DFT results

4H-silicon carbide (P6₃mc, #186), Ru substituting for C, 4H structure, k site of the C sublattice, charge state 0, n_def = 1e20 cm⁻³, isotropic average; r²SCAN + T-matrix and Boltzmann transport (remark: this method missed its lab check); κ_L (300 K, defect mass perturbation only): 168 W/mK; lattice thermal conductivity at 300 K with defect scattering from force-constant changes only: 225 W/mK